formula  symmetry  case  method  remark  Seebeck coefficient S at T = 300 K and doping concentration 1e+18 cm⁻³ [uV/K]  Seebeck coefficient S at T = 300 K and doping concentration 1e+19 cm⁻³ [uV/K]  Seebeck coefficient S at T = 300 K and doping concentration 1e+20 cm⁻³ [uV/K]  Seebeck coefficient S at T = 300 K and doping concentration 1e+21 cm⁻³ [uV/K]
Er<sub>2</sub>NiAs<sub>2</sub>  P6<sub>3</sub>/mmc  electron transport  r2SCAN + spin-orbit coupling  The undoped crystal's own electrons and holes change the coefficient by 10 μV/K or more up to 10²¹ per cm³ at 300 K, up to 10²¹ at 600 K and up to 10²¹ at 900 K, and the second set's often at heavier doping and lower temperature too. Those values hang on the overlap, and on giving electrons and holes the same relaxation time. r2SCAN can close a real gap. In the DFT code and without spin-orbit coupling, HSE06 gives these bands no gap  -10  -10  -11  -18
PbTi<sub>2</sub>O<sub>5</sub>  Pmmn  electron transport  HSE06 + spin-orbit coupling  -  -628  -430  -232  -59
DyCdGa  P-62m  electron transport  HSE06  -  -11  -11  -11  -11
SrZrTeO<sub>6</sub>  P-31c  free holes  HSE06 + spin-orbit coupling  -  725  526  330  148
SbS<sub>2</sub>  C2/m  free holes  HSE06 + spin-orbit coupling  -  496  302  132  57
Sb2SeS2  C2/m  electrons  HSE06 + spin-orbit coupling  -  -479  -288  -124  -15
RbSn2Br5  I4/mcm  holes  HSE06 + spin-orbit coupling  -  668  470  275  102
Ca<sub>2</sub>Hf<sub>3</sub>O<sub>8</sub>  C2/m  free holes  HSE06 + spin-orbit coupling  -  740  542  345  158
octalithium stannate (Li<sub>8</sub>SnO<sub>6</sub>)  R-3  electron transport  r2SCAN + spin-orbit coupling  -  -433  -240  -84  -20
LiTlHPO<sub>3</sub>  C2  free holes  r2SCAN + spin-orbit coupling  -  735  537  340  152
ZrTi2Ni4As4  Pm  holes  HSE06 + spin-orbit coupling  -  0  0  6  20
ScAsS<sub>3</sub>  Pnma  electron transport  r2SCAN + spin-orbit coupling  The undoped crystal's own electrons and holes change the coefficient by 10 μV/K or more up to 10¹⁸ per cm³ at 900 K, and the second set's often at heavier doping and lower temperature too. Those values hang on the gap, and on giving electrons and holes the same relaxation time. r2SCAN usually makes a gap too narrow. HSE06 gives these bands a gap of 1.58 eV  -600  -402  -208  -17